We ran rev-vdW-DF2 on MoCl3(ads) on Si-terminated MoSi2(112), tetragonal phase (remark: some starts fell apart, so it may be short-lived) and found that its zero-point energy change on adsorption is 0.03 eV, its net Bader charge on the adsorbate is -1.41 e, its work function change on adsorption (one adsorbate per 1.24 nm²) is 0.68 eV and its highest harmonic wavenumber of the adsorbate is 310 cm-1.
When adsorbed SiF3N(CH3)2 on Si-terminated CoSi2(111) is calculated with rev-vdW-DF2, the zero-point energy change on adsorption is 0.02 eV, the net Bader charge on the adsorbate is 0.01 e, the work function change on adsorption (one adsorbate per 1.12 nm²) is -0.58 eV and the highest harmonic wavenumber of the adsorbate is 3026 cm-1.